tetragonal AlNi9Ge2 (P4/mmm, no. 123)
functional: r²SCAN
slope of ln(magnetic moment) vs. ln(volume): 1.24
bulk modulus: 210 GPa

tetragonal ZnPt2Ni (I4/mmm, no. 139)
functional: r²SCAN
slope of ln(magnetic moment) vs. ln(volume): 0.67
bulk modulus: 212 GPa